Calculated properties

According to r2SCAN meta-GGA, CrCoIr₂ in Amm2, No. 38 has a local magnetic moment on Co of 1.99 Bohr magnetons.

At the r2SCAN meta-GGA level, Ag₄TeF₁₀ in I4/m, No. 87 shows a local magnetic moment on Ag of 0.33 Bohr magnetons.